| crystal | system | method | Sn-O bond distance (bond to the leaving group) [Å] | imag. freq. (abs. value) [cm⁻¹] | Sn···O distance for the bond being formed [Å] | angle θ between the incipient bond and the bond to the leaving group (LG) [deg] |
|---|---|---|---|---|---|---|
| first activated complex formed as H3PO4 splits the tin–oxygen bond of Sn(OH)3-OSn(OH)3 (a cluster mimicking SnO2) in aqueous solution | no further explicit waters, etchant at 1 mol/L, a path on which the metal first binds the new group; at this point: Sn-O forms and H transfer | B3LYP-D4/C-PCM | 1.975 | 313 | 2.334 | 87 |